Simulation summary

* LaBa3O4 [C2/m, monoclinic], -4.5% biaxial strain in the (001) plane: vdW-DF2 calculated band gap 0.00 eV
* Zn2STe [R3m, rhombohedral], +1% biaxial strain in the (10-10) plane: Stillinger-Weber (force field) energy relative to the unstrained cell 2.132 meV/atom, mean in-plane stress, positive in tension 1.399 GPa
* SiBr4 [I-42m, tetragonal], at 2 GPa: HSE06+D3 lowest optical phonon at the zone centre (negative if imaginary) 52.93 cm⁻¹
* Ti2ZrS5Se [P3m1]: r2SCAN+rVV10 (remark: doubtful: the gap is so narrow that the bands may be crossed or inverted) calculated band gap 0.03 eV
* Sr3Ba3O2Se4 [C2, monoclinic]: r²SCAN formation energy -2.36 eV/atom
* PtRh2Co [I-4m2, tetragonal], on the lattice of RuRh2Pt: r²SCAN mean distance to the nearest neighbour 2.698 Å, mean distance from the Co site to its 12 nearest neighbours 2.707 Å
* CuAl2-type In2Cu: PET-OMat-S (machine-learned potential) lowest optical phonon at the zone centre (negative if imaginary) 53.30 cm⁻¹
* Hf2WAl3 [R-3m], -1.5% uniaxial strain along [0001]: PET-OMAD-S (machine-learned potential) lowest optical phonon at the zone centre (negative if imaginary) 84.95 cm⁻¹
* Hf6N2O [P-31m, trigonal], at 7.5 GPa: r²SCAN density of states within about 0.2 eV of the Fermi level 0.622 states/eV per atom
* LaGdCo6B4 [P6/mmm]: HISS calculated band gap 0.00 eV
* ScY3Ag2 [P4/mmm]: r²SCAN (remark: doubtful) Drude plasma energy (along c) 1.895 eV
* Hg4SeTe3 [P3m1, trigonal]: MACE-MPA-0 (machine-learned potential) bulk modulus 36 GPa